First-principles data

When a two-dimensional (2D) nanosheet of NbSe2 (two layers, turned 180°, Se over a hollow) is calculated with LDA, the electronic density of states near the Fermi level (within about 0.2 eV) is 0.866 states/eV per atom.